Calculated properties

formula & symmetry & system & method & result \\
\hline
FrLuSe2 & R-3m & - & r2SCAN+rVV10 & formation energy -1.93 eV/atom \\
FeTaSi & No. 62 & - & r2SCAN & computed band gap 0.00 eV \\
Au$_{2}$Nb$_{3}$ & No. 139 & gold-site manganese, 1 in 10 & HISS & density of states within about 0.4 eV of the Fermi level 0.457 states/eV per atom; spin polarisation near the Fermi level -1.28 %; net spin moment of the cell 4.35 μB; largest spin moment on one atom 4.361 μB \\
Cu2HgGeSe2Te2 & C2 & - & HSE06 & density of states within about 0.4 eV of the Fermi level 0.023 states/eV per atom \\